Simulation summary

CsSr2O6I (R-3)
functional: DFT-r2SCAN
mean electron effective mass: 0.56 m_e

Li2MgCdAs2 (P-4m2)
functional: DFT-r2SCAN
mean electron effective mass: 0.13 m_e

HfZrSn2S8 (Cm)
functional: rVV10
remark: doubtful
mean electron effective mass: 0.59 m_e

Ga3AlSb3As (Cm)
functional: AM05
remark: doubtful: the gap is so narrow that the bands may be inverted
mean electron effective mass: 0.12 m_e

RbPbSbBr5Cl (P1)
functional: DFT-PBEsol
mean electron effective mass: 0.61 m_e

Hf2TiS3Se3 (P3m1)
functional: HLE16
remark: doubtful
mean electron effective mass: 0.40 m_e

Sr2SnS4 (P21/m)
functional: DFT-r2SCAN
mean electron effective mass: 0.47 m_e

Cs2K2BeAs2 (R-3m)
functional: DFT-PBEsol
mean electron effective mass: 0.27 m_e

Cu2CaSnSe3S (Cm)
functional: DFT-PBEsol
mean electron effective mass: 0.11 m_e

KGeO6I (P312)
functional: DFT-r2SCAN
mean electron effective mass: 0.63 m_e

Ca2HgZnSe4 (R3m)
functional: vdW-DF2
mean electron effective mass: 0.09 m_e

Rb2MgC2O6 (R-3m)
functional: optB88-vdW
mean electron effective mass: 1.23 m_e

MgMoO4 (C2/c)
functional: TASK
mean electron effective mass: 4.06 m_e

KNaCa2F2Br4 (Amm2)
functional: DFT-PBEsol
mean electron effective mass: 0.38 m_e

Be2Zn3S2Se3 (R3m)
functional: DFT-PBEsol
mean electron effective mass: 0.19 m_e

Rb2LiIrBr6 (P-3m1)
functional: rev-vdW-DF2
mean electron effective mass: 0.90 m_e

GaAl4Sb5 (I-4)
functional: DFT-r2SCAN
remark: doubtful
mean electron effective mass: 0.29 m_e

InSiS3 (P-31m)
functional: r2SCAN+D4
mean electron effective mass: 0.23 m_e

BaGaPO (P3m1)
functional: mBEEF
mean electron effective mass: 0.16 m_e

YSc3Ga2N6 (P2/m)
functional: rVV10
mean electron effective mass: 0.26 m_e

BaO3 (Aea2)
functional: optB88-vdW
mean electron effective mass: 1.41 m_e

EuY2O4I (P4/mmm)
functional: LDA+U+SOC
mean electron effective mass: 0.90 m_e

HgGa2Se2 (R-3m)
functional: DFT-PBEsol
remark: doubtful: it relaxed to a cell whose proportions differ from the given one's by over 8%
mean electron effective mass: 0.11 m_e

Cs3La3TeS5 (Cm)
functional: TM
remark: doubtful
mean electron effective mass: 0.72 m_e